Q: What does PBEsol give for a Ba substitutional on Y (Ba_Y) in YCuS2 (P21/c, no. 14) (substitution level 1/8)?
A: The calculated widest band gap in the vicinity of the Fermi level is 1.226 eV and the calculated gap between the highest occupied and lowest unoccupied levels is 0.000 eV.